Calculated properties

With r²SCAN on HSE06 geometries, we obtain for the N_O–Al_Ga pair in indium gallium zinc oxide InGaZnO4 (space group P2/m) (Ga and Zn ordered in rows, charge +2, spin 1/2, on the O site with 2 Ga and 2 Zn at a mean 1.99 Å, about Cs symmetry, nucleus: Zn with 3 O at 1.97 to 1.98 Å and 1 N at 2.12 Å, 2.12 Å from the atom with the most spin, mean of 2 alike) (remark: the isotropic part lacks core polarization) an isotropic hyperfine coupling constant of ⁶⁷Zn of 14.8 MHz and an axial component (A∥ − A_iso)/2 of the ⁶⁷Zn hyperfine tensor of 5.20 MHz.

Calculations on Zn on Si's site in diamond cubic Si (space group Fd-3m) (charge -1, spin 1/2, about Cs symmetry, nucleus: Zn with 4 Si at 2.35 to 2.50 Å, part of the defect, 2.5 Å from the atom with the most spin) with HSE06 (remark: the isotropic part lacks core polarization) yield an isotropic hyperfine coupling constant of ⁶⁷Zn of -15.7 MHz and an axial component (A∥ − A_iso)/2 of the ⁶⁷Zn hyperfine tensor of 10.6 MHz.

With HSE06, we obtain for the point defect Va_Zn in zinc oxide ZnO (charge +1, spin 3/2, about C3v symmetry, nucleus: Zn with 4 O at 1.96 to 1.98 Å, 3.58 Å from the atom with the most spin, mean of 3 alike) (remark: the isotropic part lacks core polarization) an isotropic hyperfine coupling constant of ⁶⁷Zn of -0.63 MHz and an axial component (A∥ − A_iso)/2 of the ⁶⁷Zn hyperfine tensor of 0.05 MHz.

Calculations on Zn on Si's site in 4H-SiC (space group P63mc) (4H polytype, charge 0, spin 1, on the hexagonal site of Si, about Cs symmetry, nucleus: Zn with 4 C at 1.96 to 2.12 Å, part of the defect, 2.12 Å from the atom with the most spin) with r²SCAN on HSE06 geometries (remark: the isotropic part lacks core polarization) yield an isotropic hyperfine coupling constant of ⁶⁷Zn of -35.4 MHz and an axial component (A∥ − A_iso)/2 of the ⁶⁷Zn hyperfine tensor of -5.47 MHz.

With r²SCAN on HSE06 geometries, we obtain for the point defect Zn_Ga in monoclinic Ga2O3 (charge +1, spin 1, on the Ga site with 4 O at a mean 1.84 Å, about Cs symmetry, nucleus: Zn with 4 O at 1.85 to 2.01 Å, part of the defect, 2.01 Å from the atom with the most spin) (remark: the isotropic part lacks core polarization) an isotropic hyperfine coupling constant of ⁶⁷Zn of -12.9 MHz and an axial component (A∥ − A_iso)/2 of the ⁶⁷Zn hyperfine tensor of 1.24 MHz.

Calculations on the point defect Zn_Si in beta-Si3N4 (charge -1, spin 1/2, about Cs symmetry, nucleus: Zn with 4 N at 1.91 to 1.99 Å, part of the defect, 1.99 Å from the atom with the most spin) with PBEsol on HSE06 geometries (remark: the isotropic part lacks core polarization) yield an isotropic hyperfine coupling constant of ⁶⁷Zn of -10.2 MHz and an axial component (A∥ − A_iso)/2 of the ⁶⁷Zn hyperfine tensor of -2.72 MHz.